{"compound": "GeSiO4", "space_group": "Pmmm", "system": "B substituting for Ge (site 2 of 2), 1 in 6", "method": "PBEsol+D3(BJ)", "remark": "doubtful", "net spin moment of the cell [μB]": 0.000, "largest spin moment on one atom [μB]": 0.000}
{"compound": "stishovite (SiO2)", "space_group": "P42/mnm", "system": "N substituting for O, 6.25% N", "method": "GGA-PBE", "net spin moment of the cell [μB]": 1}
{"compound": "Cu2InAlO4", "space_group": "C2/m", "system": "Pd incorporated on the Cu sublattice, 25% Pd-doped", "method": "GGA-PBE", "net spin moment of the cell [μB]": 0.954, "largest spin moment on one atom [μB]": 0.395}
{"compound": "K2MoO4", "space_group": "P-1", "system": "Sr incorporated on the K sublattice (site 2 of 2), site fraction 1/8", "method": "GGA-PBEsol", "remark": "doubtful: the moment doesn't fit the electron count, so bands are partly filled on this k-mesh", "net spin moment of the cell [μB]": 0.804, "largest spin moment on one atom [μB]": 0.258}
{"compound": "Ga3AlAs4", "space_group": "P-4m2", "system": "Hg substituting for Ga (site 2 of 2), under +1% of biaxial strain in the (001) plane, 1 in 12", "method": "r²SCAN+rVV10", "remark": "doubtful", "net spin moment of the cell [μB]": 0.185, "largest spin moment on one atom [μB]": 0.018}
{"compound": "Bi2Sb2S3Te3", "system": "Sn incorporated on the Bi sublattice in a sheet, site fraction 1/4", "method": "DFT-LDA", "remark": "doubtful", "net spin moment of the cell [μB]": 0.396, "largest spin moment on one atom [μB]": 0.062}
{"compound": "MgNiO2", "space_group": "C2/m", "system": "neutral vacant O site (next to 2 Mg and 4 Ni), 24 atoms per supercell", "method": "vdW-DF2", "net spin moment of the cell [μB]": 10, "largest spin moment on one atom [μB]": 1.549}
{"compound": "HfZrS2Se2", "space_group": "P3m1", "system": "Br incorporated on the Se sublattice (next to 3 Hf), site fraction 1/8", "method": "r²SCAN+rVV10", "remark": "doubtful", "net spin moment of the cell [μB]": 0.011, "largest spin moment on one atom [μB]": 0.001}
{"compound": "LiInTe2", "space_group": "P3m1", "system": "neutral antisite Li on the In sublattice, 36 atoms per supercell", "method": "GGA-PBE", "remark": "doubtful: the moment doesn't fit the electron count, so bands are partly filled on this k-mesh", "net spin moment of the cell [μB]": 0.510, "largest spin moment on one atom [μB]": 0.138}
{"compound": "MoWSSe3", "space_group": "P3m1", "system": "neutral S-on-W antisite, 24-atom cell", "method": "HSEsol", "remark": "doubtful", "net spin moment of the cell [μB]": 0.499, "largest spin moment on one atom [μB]": 0.051}
{"compound": "ZrO2", "space_group": "P42/nmc", "system": "Bi substituting for Zr, 1 in 8", "method": "GGA-PBEsol", "net spin moment of the cell [μB]": 1, "largest spin moment on one atom [μB]": 0.118}
{"compound": "BaTiO3", "space_group": "Pm", "system": "neutral vacant Ba site, 30 atoms per supercell", "method": "GGA-PBEsol", "remark": "doubtful: the moment doesn't fit the electron count, so bands are partly filled on this k-mesh", "net spin moment of the cell [μB]": 1.227, "largest spin moment on one atom [μB]": 0.124}